| compound | case | functional | remark | C_Q (e²qQ/h) of ⁶⁷Zn [MHz] |
|---|---|---|---|---|
| InGaZnO₄ in the amorphous phase | Zn atom (bonded to 4 O at 1.95 to 2.04 Å), no defects, quench #6 | r2SCAN with semicore states | such values missed their lab check; a learned potential made the glass; the sign means little, as η is near 1 | -20.6 |